Calculated properties

[PBEsol+SOC] MoIr3 in P63/mmc, Y substituting for Mo, 1 in 6 (remark: doubtful: it includes the strain energy of another functional's geometry): substitution energy = -0.19 eV
[DFT-PBEsol] In7P5As2 in I-4m2, germanium dopant on an indium site (Ge_In) (site 2 of 4), 1 in 14 (remark: doubtful): substitution energy = 0.89 eV